Calculated properties

formula; symmetry; theory; result
B2LaOs2; Fddd; DFT-r2SCAN; "absolute value of eQV_zz/h at the osmium nucleus 791 MHz; frequency of the uppermost Os NQR line 408 MHz"
BaCuGa2Ir; P4/mmm; DFT-r2SCAN; "absolute value of eQV_zz/h at the iridium nucleus 107 MHz; frequency of the uppermost Ir NQR line 53.5 MHz"
BiAuSnTe3; P21/m; r2SCAN+rVV10; "absolute value of eQV_zz/h at the gold nucleus 123 MHz; frequency of the uppermost Au NQR line 66.1 MHz"
HgAuI3; P-1; r2SCAN+rVV10; "absolute value of eQV_zz/h at the gold nucleus 479 MHz; frequency of the uppermost Au NQR line 240 MHz"
AuGaLa; C2/m; DFT-r2SCAN; "absolute value of eQV_zz/h at the gold nucleus 416 MHz; frequency of the uppermost Au NQR line 215 MHz"
Au2BaCaZn2; P-3m1; DFT-r2SCAN; "absolute value of eQV_zz/h at the gold nucleus 279 MHz; frequency of the uppermost Au NQR line 140 MHz"
AuBiTe; P3m1; r2SCAN+rVV10; "absolute value of eQV_zz/h at the gold nucleus 9.97 MHz; frequency of the uppermost Au NQR line 4.98 MHz"
In6IrSr; Pmma; DFT-r2SCAN; "absolute value of eQV_zz/h at the iridium nucleus 102 MHz; frequency of the uppermost Ir NQR line 55.1 MHz"
La3NSb; Cmmm; r2SCAN+rVV10; "absolute value of eQV_zz/h at the nitrogen nucleus 0.527 MHz; frequency of the uppermost N NQR line 0.416 MHz"
NiAuSn; Pnma; DFT-r2SCAN; "absolute value of eQV_zz/h at the gold nucleus 332 MHz; frequency of the uppermost Au NQR line 181 MHz"
tetragonal GeMn3; -; DFT-r2SCAN; "absolute value of eQV_zz/h at the germanium nucleus 6.87 MHz; frequency of the uppermost Ge NQR line 1.14 MHz"
AuCa2Cu3Ga4; P-4m2; DFT-r2SCAN; "absolute value of eQV_zz/h at the gold nucleus 19.2 MHz; frequency of the uppermost Au NQR line 9.62 MHz"
Ca2IrCu3Ga4; P-4m2; DFT-r2SCAN; "absolute value of eQV_zz/h at the iridium nucleus 98.0 MHz; frequency of the uppermost Ir NQR line 49.0 MHz"
Ce2NiIr; P21/m; DFT-r2SCAN; "absolute value of eQV_zz/h at the iridium nucleus 530 MHz; frequency of the uppermost Ir NQR line 293 MHz"
F8Hg2KRh; P2/m; DFT-r2SCAN; "absolute value of eQV_zz/h at the mercury nucleus 137 MHz; frequency of the uppermost Hg NQR line 78.7 MHz"
C15H12AuNO2; P-1; r2SCAN+rVV10; "absolute value of eQV_zz/h at the gold nucleus 1227 MHz; frequency of the uppermost Au NQR line 615 MHz"
BIr3Mg3Zn2; P-62m; DFT-r2SCAN; "absolute value of eQV_zz/h at the iridium nucleus 77.6 MHz; frequency of the uppermost Ir NQR line 42.7 MHz"
ScNiRhAu; Pmmm; DFT-r2SCAN; "absolute value of eQV_zz/h at the gold nucleus 163 MHz; frequency of the uppermost Au NQR line 87.5 MHz"
Fe2IrW; P4/mmm; DFT-r2SCAN; "absolute value of eQV_zz/h at the iridium nucleus 218 MHz; frequency of the uppermost Ir NQR line 109 MHz"
GeIr2Mg2; P4/mbm; DFT-r2SCAN; "absolute value of eQV_zz/h at the iridium nucleus 267 MHz; frequency of the uppermost Ir NQR line 133 MHz"
Ag3Al4AuLa2; P-4m2; DFT-r2SCAN; "absolute value of eQV_zz/h at the gold nucleus 144 MHz; frequency of the uppermost Au NQR line 72.2 MHz"
Cl4Cs2Hg2Sn; I4/mmm; r2SCAN+rVV10; "absolute value of eQV_zz/h at the mercury nucleus 354 MHz; frequency of the uppermost Hg NQR line 177 MHz"
Ba2Ge3PdPt4; P-4m2; DFT-r2SCAN; "absolute value of eQV_zz/h at the palladium nucleus 4.31 MHz; frequency of the uppermost Pd NQR line 1.29 MHz"
CuGaIrSr; R3m; DFT-r2SCAN; "absolute value of eQV_zz/h at the iridium nucleus 444 MHz; frequency of the uppermost Ir NQR line 222 MHz"